{"compound": "[TiF₃(OH)₂]− in water", "system": "trigonal bipyramidal, spin multiplicity 1", "method": "ωB97M-V/SMD//B3LYP-D4 with no outer waters", "smallest Wiberg bond order among the Ti–F bonds": 0.64, "largest Wiberg index of any bond between titanium and fluorine": 0.69, "Ti–OH Wiberg bond index": 0.88}